Calculated properties

Calculations on R-phase nitinol in No. 147 with DFT-r2SCAN yield a shear modulus of 41 GPa and a Young's modulus of 114 GPa. In the lab, TiNi (austenite, Pm-3m) shows a Young's modulus of 83 GPa. In the lab, TiNi (phase not stated) shows a shear modulus of 27 GPa (parent (austenite) phase).
Calculations on rhodium(III) iodide in No. 12 with r2SCAN+D4 yield a bulk modulus of 20 GPa.